Simulation summary

formula, symmetry, method, photon energy hν at the 1 per micron onset of direct absorption [eV], theoretical optical absorption onset relative to Eg [eV], photon energy hν at the 10 per micron onset of direct absorption [eV], absorption coefficient at 589 nm from direct transitions [per μm], limiting efficiency of a 0.5-micrometre-thick solar cell based on the direct absorption spectrum [%]
K₂CoPt₂O₆, "C2/m, monoclinic", r2SCAN+U shifted to the HSE06 gap, 3.36, 0.25, 3.78, 0.00, 1.8
C₁₀H₁₆Br₆In₂P₂, "Pm, monoclinic", r2SCAN+rVV10 shifted to the HSE06 gap, 4.61, 0.08, 4.84, 0.00, 0.0
CdICl, "P2₁/m, monoclinic", r2SCAN+rVV10 shifted to the HSE06 gap, 3.76, 0.31, 4.46, 0.00, 0.7
K₂Y(CO₃)(PO₄), "P2₁/m, monoclinic", r2SCAN shifted to the HSE06 gap, 7.01, 0.74, 7.88, 0.00, 0.0
Cu5Mn2O10, P-1, r2SCAN+U shifted to the HSE06 gap, 2.80, 0.01, 2.90, 0.00, 6.9
TlSbF₄, "P2₁/c, monoclinic", r2SCAN shifted to the HSE06 gap, 5.44, 0.25, 5.75, 0.00, 0.0
Y₂MgVO₆, "P2₁/c, monoclinic", r2SCAN+U shifted to the HSE06 gap, 3.07, 0.09, 4.71, 0.00, 2.1
C8H12Cl2O4, P21/c, r2SCAN+rVV10 shifted to the HSE06 gap, 7.04, 0.04, 7.49, 0.00, 0.0